Computed values

* shorted capacitor of polar (Pca21) Hf0.5Zr0.5O2 (001) on Ti-ended TiN(111) and under Ir(111), 8 cation planes thick, ordered alloy, rock-salt TiN and fcc Ir strained to fit the film, abrupt single-domain model, polarization counted from cubic fluorite: PBEsol on r²SCAN+rVV10 geometries (remark: not checked against measurements; the top electrode is strained by up to 6.9%; such voltages were far off in lab checks, mostly with the wrong sign) built-in voltage (top electron barrier minus bottom, at zero displacement field) 1.49 V
* a shorted capacitor of polar (Pca21) Hf0.5Zr0.5O2 (111) between Pt(111) electrodes, 6 cation planes thick, ordered alloy, fcc Pt strained to fit the film, abrupt single-domain model, polarization counted from cubic fluorite, with 1/2 O removed for each outermost cation at its top interface: r²SCAN+rVV10 (remark: not checked against measurements; an electrode reconstructed; such voltages were far off in lab checks, mostly with the wrong sign) built-in voltage (top electron barrier minus bottom, at zero displacement field) -0.23 V
* short-circuited TiN(111)/Hf0.5Zr0.5O2(001)/TiN(111) capacitor with a polar Pca2_1 film and Ti-terminated electrodes, 8 cation planes thick, ordered alloy, rock-salt TiN strained to fit the film, abrupt single-domain model, polarization counted from cubic fluorite, with 1/6 O removed for each outermost cation at its top interface: r²SCAN+rVV10 (remark: not checked against measurements; a band edge is near the Fermi level in r2SCAN+rVV10, so carriers may spill into the film; electrons in the film probably pin an interface's barrier; such voltages were far off in lab checks, mostly with the wrong sign) built-in voltage (top electron barrier minus bottom, at zero displacement field) -0.01 V
* short-circuited W(110)/Hf0.5Zr0.5O2(001)/W(110) capacitor with a polar Pca2_1 film, 8 cation planes thick, ordered alloy, bcc W strained to fit the film, abrupt single-domain model, polarization counted from cubic fluorite, with Pt in place of the metal of the electrode's first plane at its top interface: LDA on r²SCAN+rVV10 geometries (remark: not checked against measurements; an electrode reconstructed; such voltages were far off in lab checks, mostly with the wrong sign) built-in voltage (top electron barrier minus bottom, at zero displacement field) 0.67 V